Computed values

Crystal  System  Functional  Remark  Result
the first transition state in the aqueous cleavage of the Si-N bond of Si(OH)3-NH2 (a cluster model of silicon nitride) by H3PO4  6 further explicit waters, etchant at 1 mol/L, associative path; at this point: Si-O forms  B3LYP-D4/C-PCM  the vibrations don't confirm a saddle  silicon–nitrogen separation along the bond to the leaving group 1.866 Å; unsigned wavenumber of the imaginary mode 27 1/cm; length of the forming Si–O bond 2.451 Å; attack angle relative to the bond to the leaving group 174 degrees
the reaction CH3CHI* → CH2CHI* + H* on Cu(111)  -  harmonic transition-state theory on r2SCAN+rVV10//rev-vdW-DF2  the same calculation in rev-vdW-DF2 missed its lab check on barriers; only an estimate, as no saddle converged; further bonds break past the saddle  log10 k_fwd (s⁻¹) at 200 °C -0.1; log10 k_fwd (s⁻¹) at 300 °C 2.1; log10 k_fwd (s⁻¹) at 400 °C 3.7; lg(k_rev/s⁻¹) at 300 °C, site-normalised, unit coverages 6.5